Calculated properties

1. dissociation of adsorbed HCOOH into adsorbed HCOO and H on F-precovered Mo(110) (7.1 F atoms per nm²), simulation cell of 1.12 nm² in the surface plane: rev-vdW-DF2 (remark: this method missed its lab check on clean surfaces' barriers; the layer rearranges into a higher form than its reference, and a lower one may exist; further bonds break past the saddle) E_TS − E_IS, with the adsorbed reactant as initial state 0.72 eV, transition-state energy relative to the separately adsorbed products 1.54 eV, change in apparent activation energy relative to the clean surface, both measured from the gas phase 0.45 eV
2. reaction Ti(CH3CH(CH3)O)3(CH3C(CH3)O)* → Ti(CH3CH(CH3)O)3* + CH3C(CH3)O* on Al-terminated γ-TiAl(110): RPBE//rev-vdW-DF2 (remark: the barrier may be too low, as DFT didn't follow the whole path) E_TS − E_IS, with the adsorbed reactant as initial state 0.93 eV
3. decomposition of adsorbed hexafluoroacetylacetonate to adsorbed CF3C(O)CC(CF3)O and adsorbed H on Rh(111), hfac: hexafluoroacetylacetonate: r2SCAN+rVV10//rev-vdW-DF2 (remark: the same calculation in rev-vdW-DF2 missed its lab check; the slab's lower magnetic state isn't used) E_TS − E_IS, with the adsorbed reactant as initial state 0.91 eV
4. the reaction Ru(C6H6)(chd)* → Ru(cyclo[CH2CHCHCHCHCH])(C6H6)* + H* on Ru(0001) precovered with 10.1 H per nm², 1.59 nm² cell, chd: 1,3-cyclohexadiene: rev-vdW-DF2 (remark: this method missed its lab check on clean surfaces' barriers; the search may have missed a lower arrangement of the layer) E_TS − E_IS, with the adsorbed reactant as initial state 1.17 eV, change in apparent activation energy relative to the clean surface, both measured from the gas phase 0.24 eV
5. the reaction CoH(PF3)* → Co(PF3)* + H* on Co/Si-terminated CoSi(100): rev-vdW-DF2 (remark: this method missed its lab check) E_TS − E_IS, with the adsorbed reactant as initial state 0.49 eV
6. decomposition of surface-bound HCOOH to surface-bound HCOO and hydrogen adatom on Cu(111): rev-vdW-DF2 (remark: this method missed its lab check) E_TS − E_IS, with the adsorbed reactant as initial state 0.62 eV, E_a,app (from the gas-phase reactant) 0.19 eV
7. Al/Co-terminated CoAl(110): Al(Me-amd)(C2H5)* -> Al(C2H5)* + Me-amd*, Me-amd: N,N'-dimethylacetamidinate: rev-vdW-DF2 (remark: this method missed its lab check) E_TS − E_IS, with the adsorbed reactant as initial state 0.18 eV
8. Ta(NH3)Cl4(ads) → TaCl4(ads) + NH3(ads) on ε-TaN(10-11) (N termination): rev-vdW-DF2 (remark: this method missed its lab check) E_TS − E_IS, with the adsorbed reactant as initial state 1.04 eV
9. CH2CCHCH* → C2H2* + CH2C* on Ir(111): r2SCAN+rVV10//rev-vdW-DF2 (remark: the same calculation in rev-vdW-DF2 missed its lab check) E_TS − E_IS, with the adsorbed reactant as initial state 1.13 eV
10. H elimination from adsorbed cyclo[C(CHC)CCHCHCH] to adsorbed cyclo[C(CHC)CCCHCH] plus adsorbed H on the Al-terminated RuAl(100) surface: r2SCAN+rVV10//rev-vdW-DF2 (remark: the same calculation in rev-vdW-DF2 missed its lab check) E_TS − E_IS, with the adsorbed reactant as initial state 1.42 eV
11. Si3H8* → SiH3SiH2* + SiH3* on hex. MoSi2(10-11) (Si-term.): optB88-vdW//rev-vdW-DF2 (remark: the same calculation in rev-vdW-DF2 missed its lab check; a lower path, on which other bonds change too, may exist; further bonds break past the saddle) E_TS − E_IS, with the adsorbed reactant as initial state 1.19 eV, E_a,app (from the gas-phase reactant) 0.57 eV
12. Mo(OH)N* → MoON* + H* on the Mo/N-terminated β-Mo2N(001) surface: RPBE//rev-vdW-DF2 E_TS − E_IS, with the adsorbed reactant as initial state 1.41 eV
13. cyclo[CH(SiH)CHCHCHCH]* dissociation to (Cp)* and SiH* over Si-terminated C49 TiSi2(021) (indexed with a < c < b): rev-vdW-DF2 (remark: this method missed its lab check) E_TS − E_IS, with the adsorbed reactant as initial state 0.58 eV
14. reaction Al(N(CH3)2)(EtCp)* → Al(EtCp)* + N(CH3)2* on Al/Ni-terminated NiAl(110): RPBE//rev-vdW-DF2 E_TS − E_IS, with the adsorbed reactant as initial state 0.58 eV
15. the reaction Sc(CH3CH(CH2)CH3)Cl2* → ScCl2* + CH3CH(CH2)CH3* on Al/Sc-terminated Al3Sc(111): rev-vdW-DF2 (remark: this method missed its lab check; an earlier saddle may be higher) E_TS − E_IS, with the adsorbed reactant as initial state 0.19 eV
16. CHNH* → CH* + NH* on the Si-terminated ZrSi2(021) surface (c < a < b): optB88-vdW//rev-vdW-DF2 (remark: the same calculation in rev-vdW-DF2 missed its lab check) E_TS − E_IS, with the adsorbed reactant as initial state 0.79 eV